Simulation summary

orthorhombic Cu2CaO3 [Pmmn]
functional: r²SCAN
average QTAIM charge of Ca: 1.58 e
average QTAIM charge of Cu: 1.06 e
average QTAIM charge of O: -1.23 e